First-principles data

DFT (PBEsol) run on clean (-111) facet of m-HfO2, band of the antisymmetric Si-C stretch of CH3 bonded to Si (mixed with the rock of CH3 bonded to Si; 2 modes per cell) at the reacting site after the step SiMe3(NMe2) → SiMe3* + NMe2*, simulation cell of 1.3 nm² (remark: such values missed their lab check in r2SCAN+rVV10; the product may have lower forms) finished: ω_harm (intensity-weighted mean) = 658 1/cm
hybrid DFT (HSE06) run on α-Al2O3, Mg-on-Al substitution next to a Zn-on-Al substitution (Mg_Al–Zn_Al), charge -1, spin 1/2, about C1 symmetry, nucleus: O with 2 Al at 1.86 to 1.97 Å, 1 Mg at 1.98 Å and 1 Zn at 2.08 Å, with the most spin (remark: HSE06, which gave the structure, may spread the hole too far) finished: ¹⁷O HFC principal value A_ii (lowest in magnitude) = 46.9 MHz, ¹⁷O principal hyperfine coupling constant (middle by magnitude) = 47.2 MHz, ¹⁷O HFC principal value A_ii (greatest in magnitude) = -215 MHz, core-polarisation term of the isotropic ¹⁷O HFCC = 73.4 MHz